compound, symmetry, functional, volume [Å³/atom]
LaBi3Sc2Al2O12, P-4, PBEsol, 11.8